Simulation summary

chlorine-terminated silicon (100) in the 2×1 reconstruction (one Cl at each end of every dimer), one impact of a neutral 35 eV Ar atom, incident along the normal, aimed at a point 0.1 Å from the highest atom, which is Cl, on a line that passes 0.10 Å from Cl 1.9 Å above the top and 0.67 Å from Si at the top, slab at 0 K by r²SCAN molecular dynamics (remark: not checked against measurements; one trajectory, not a mean) => kinetic energy of the scattered Ar 0.48 eV, fraction of incident energy retained by the reflected Ar 1.4 %, polar exit angle θ_f of scattered Ar, measured from the normal 38 degrees, angle between the incident and final velocities of the scattered Ar 142 degrees